Calculated properties

crystal & functional & work of separation (WoS) [J m⁻²] & shortest interfacial contact distance [angstrom] & ΔΦ (film relative to the substrate) [eV] \\
\hline
Ir$_{3}$Si$_{4}$(100)/Cr$_{2}$AlC(0001) & r2SCAN+rVV10 & 4.25 & 2.23 & -0.187 \\